- wurtzite GaN with Dy on 4.17% of the cation sites, stress-free, one quasi-random Ga46Dy2N48 cell, uniform polarization reversal through the layered hexagonal structure: DFT (PBEsol) (remark: the same calculation in r2SCAN+rVV10 missed its lab check; real films switch at far lower fields) ideal coercive field from the steepest point of the switching energy profile, forward 37.4 MV/cm, theoretical intrinsic coercivity from the steepest slope of the polarization-reversal path, backward 37.5 MV/cm
- polar orthorhombic (Pca21) HfO2 with Nd on 6.25% of the cation sites and compensating vacancies on 1.56% of the O sites, (111) film at +2% biaxial strain, one quasi-random Hf30Nd2O63 cell, uniform polarization reversal through the tetragonal structure: DFT (PBEsol) (remark: the same calculation in r2SCAN+rVV10 missed its lab check; the tetragonal structure is no minimum here, so the path may pass by others; real films switch at far lower fields) ideal coercive field from the steepest point of the switching energy profile, forward 11.4 MV/cm, theoretical intrinsic coercivity from the steepest slope of the polarization-reversal path, backward 8.3 MV/cm
- polar orthorhombic (Pca21) HfO2 with Sc on 6.25% of the cation sites and compensating vacancies on 1.56% of the O sites, (111) film, +2% biaxial strain, Hf30Sc2O63 SQS cell, homogeneous polarization switching via the tetragonal phase: r²SCAN+rVV10 (remark: this method missed its lab check; real films switch at far lower fields) ideal coercive field from the steepest point of the switching energy profile, forward 11.3 MV/cm, theoretical intrinsic coercivity from the steepest slope of the polarization-reversal path, backward 12.3 MV/cm
- polar orthorhombic (Pca21) HfO2 with Gd on 12.5% of the cation sites and compensating vacancies on 3.12% of the O sites, ε = -2% (biaxial), (111) film, Hf28Gd4O62 SQS supercell, uniform P reversal, spacer and polar layers trading places: DFT-LDA (remark: the same calculation in r2SCAN+rVV10 missed its lab check; includes an atom's hop to another site; real films switch at far lower fields) ideal coercive field from the steepest point of the switching energy profile, forward 17.5 MV/cm, theoretical intrinsic coercivity from the steepest slope of the polarization-reversal path, backward 3.2 MV/cm
- layered La-doped Pca2₁ HfO2, La on 6.25% of cation sites filling adjacent cation planes ⊥ b in turn, with compensating vacancies on 1.56% of O sites, stress-free Hf30La2O63 supercell, uniform ferroelectric switching through the tetragonal phase: DFT (PBEsol) (remark: the same calculation in r2SCAN+rVV10 missed its lab check; the tetragonal structure is distorted; real films switch at far lower fields) ideal coercive field from the steepest point of the switching energy profile, forward 26.7 MV/cm, theoretical intrinsic coercivity from the steepest slope of the polarization-reversal path, backward 14.3 MV/cm
- polar orthorhombic (Pca21) HfO2 with In on 6.25% of the cation sites and compensating vacancies on 1.56% of the O sites, ε = -2% (biaxial), (111) film, Hf30In2O63 SQS supercell, uniform P reversal, spacer and polar layers trading places: DFT-LDA (remark: the same calculation in r2SCAN+rVV10 missed its lab check; real films switch at far lower fields) ideal coercive field from the steepest point of the switching energy profile, forward 11.6 MV/cm, theoretical intrinsic coercivity from the steepest slope of the polarization-reversal path, backward 9.4 MV/cm
- polar orthorhombic (Pca21) Hf0.5Zr0.5O2 with Se on 1.56% of the anion sites, mechanically free, single SQS configuration Hf16Zr16O63Se, uniform polarization flip, spacer layers turn polar and polar layers turn into spacers: DFT (PBEsol) (remark: the same calculation in r2SCAN+rVV10 missed its lab check; another path to the same state is lower; real films switch at far lower fields) ideal coercive field from the steepest point of the switching energy profile, forward 15.3 MV/cm, theoretical intrinsic coercivity from the steepest slope of the polarization-reversal path, backward 10.2 MV/cm
- Ca and Nb co-doped wurtzite GaN (33.3% and 16.7% of cation sites, respectively), σ = 0, Ga24Ca16Nb8N48 SQS (one configuration), homogeneous P reversal, wurtzite → h-BN-like → inverted wurtzite: DFT (PBEsol) (remark: the same calculation in r2SCAN+rVV10 missed its lab check; real films switch at far lower fields) ideal coercive field from the steepest point of the switching energy profile, forward 13.0 MV/cm, theoretical intrinsic coercivity from the steepest slope of the polarization-reversal path, backward 14.4 MV/cm